First-principles data

Task: estimate the DFT-PBEsol result for the (0001) surface plane of tistarite (Ti2O3) (thickness t = 4.6 Å).
Answer: WF 3.3 eV
When Ti2O3 (R-3c) is measured, the work function is 3.9 eV (single crystal, (10-12) face, UHV cleaved).

Task: estimate the DFT-PBE result for the monoclinic IrCoGeSi(001) surface (P2_1) (thickness t = 4.8 Å).
Answer: WF 4.7 eV